Calculated properties

We ran r²SCAN on LiLuMg2Cd4Te8 (#156) and found that its average volume per atom is 34 A^3/atom.

When Ca5Sm2Rh (#166) is calculated with r²SCAN, the average volume per atom is 39 A^3/atom.

We ran r²SCAN+rVV10 on WTe3O9 (#159) and found that its average volume per atom is 14 A^3/atom.

We ran r²SCAN on Ge2SeS (#26) and found that its average volume per atom is 23 A^3/atom.

We ran r²SCAN+rVV10 on cubic CaHfF6 and found that its average volume per atom is 19 A^3/atom.

We ran r²SCAN+rVV10 on Cu2ZnGeTe4 (I-42m) and found that its average volume per atom is 27 A^3/atom.

When Sc3Hf2Ti2Ge2N10 (#164) is calculated with r²SCAN+rVV10, the average volume per atom is 11 A^3/atom.

We ran r²SCAN on MgCu2Ga (P63/mmc) and found that its average volume per atom is 15 A^3/atom.

When Cs4Hg3Cd3Te6S2 (#5) (nonmagnetic calculation) is calculated with r²SCAN, the average volume per atom is 38 A^3/atom.

We ran LDA on Rb3Au3Zn4 (#164) and found that its average volume per atom is 27 A^3/atom.

We ran r²SCAN+rVV10 on BiSnSe3 (#160) and found that its average volume per atom is 27 A^3/atom.

When Mo2Si5 (#139) is calculated with GGA-PBEsol, the average volume per atom is 13 A^3/atom.

We ran rev-vdW-DF2 on MgAs2Br2 (#166) and found that its average volume per atom is 27 A^3/atom.

We ran r²SCAN on zinc nitride fluoride (#33) and found that its average volume per atom is 16 A^3/atom.

When ScZr5Be2B10 (#10) is calculated with r²SCAN, the average volume per atom is 11 A^3/atom.

When Ru2Ir2BeSi2 (Pnma) is calculated with r²SCAN, the average volume per atom is 12 A^3/atom.